When Ge₃C₅ [Cm] is calculated with TPSS, the calculated bandgap is 0.76 eV. We ran HSEsol+SOC on Sr2SnSb2 [P4/mbm] and found that its calculated bandgap is 0.00 eV. When Sc₂HfGa (110) [P4/mmm] (9.0 Å film) is calculated with HSE12s, the calculated bandgap is 0.00 eV. When Pd2AuBi4 [R-3m] is calculated with HISS, the calculated bandgap is 0.00 eV. When Mo₅Al₃ (001) [I4/mcm] (4.4 Å film) is calculated with r²SCAN, the calculated bandgap is 0.00 eV. We ran HSE on the (010) surface of Rh5Cu [C2/m] (5.6 Å film) and found that its calculated bandgap is 0.00 eV. When an atomically thin sheet of IrPS₃Se [C2/m] (2 layers) is calculated with HSE06+D3, the calculated bandgap is 2.54 eV. We ran HSE12s on InP (100) [P4₂/mnm] (10.8 Å film) and found that its calculated bandgap is 1.87 eV. Experiment gives InP (phase not stated) a band gap of 1.35 eV (direct, unstrained). We ran WC on InGaAl₄N₂P₄ [Cm] and found that its calculated bandgap is 0.60 eV. We ran HISS on Zr₃GeO₈ [P4̄3m] and found that its calculated bandgap is 6.66 eV. When NiAu₂In [I4/mmm] is calculated with BEEF-vdW, the calculated bandgap is 0.00 eV. When a slab cut parallel to the (101̄0) plane of Sc₃As₂S (about 10 Å thick ({211} on the underlying cubic axes)) is calculated with HSE, the calculated bandgap is 0.00 eV. We ran HSE on PbFCl-type HoSF and found that its calculated bandgap is 2.10 eV. When Au2Cu2Sn3Bi [P3m1] is calculated with r²SCAN, the calculated bandgap is 0.00 eV. We ran optB88-vdW on HfIrSn (110) [F4̄3m] (6.7 Å film) and found that its calculated bandgap is 0.00 eV. When In₂GaAsSb₂ (100) [I4̄m2] (4.4 Å film) is calculated with HSE, the calculated bandgap is 1.43 eV.